DFT results

At the rev-vdW-DF2 level, subsurface interstitial O under the Pd(111) surface (the most weakly bound atom of an adsorbed layer of 15.1 O atoms/nm² (9 per cell), with the others left on the surface, most stable site up to 2.15 Å deep) (remark: a host atom moved far off its site; metastable, as a structure with a displaced host atom lies over 1 eV lower) shows a maximum host-atom displacement induced by all O atoms in the cell of 1.45 Å and an energy cost of the host-lattice distortion caused by all O atoms in the cell together of 2.25 eV.